Calculated properties

Q: What does Hartree-Fock give for PbSn₃F₁₂ in P4/mmm (remark: doubtful: it includes the strain energy of another functional's geometry)?
A: The mixing energy relative to SnF₃ and PbF₃ in the Fm3̄m structure is -30.49 meV/atom.

Task: estimate the Hartree-Fock result for SnPb3F12 in P4/mmm (remark: doubtful: it includes the strain energy of another functional's geometry).
Answer: mixing energy relative to SnF₃ and PbF₃ in the Fm3̄m structure -153.9 meV/atom